First-principles data

rev-vdW-DF2 predicts that the reaction Al(CH3)2Cl* → Al(CH3)2* + Cl* on Al-terminated θ-CuAl2(001) precovered with 2.2 hfac per nm² (1.83 nm² cell, hfac: hexafluoroacetylacetonate) (remark: the layer has a lower arrangement that the search missed; the surface itself rearranges; counts from the reactant's rearranged layer; the top may be too high, as its layer is in a higher form than the reactant's; the search may have missed a lower arrangement of the layer) has a d(Al–Cl) at the transition state for the bond being cleaved of 2.93 Å, a magnitude of the TS imaginary frequency with the slab atoms held fixed of 114 1/cm, a net Bader charge of the adsorbate at the transition state of 0.07 e and a ZPE correction to E_a,fwd of -0.02 eV.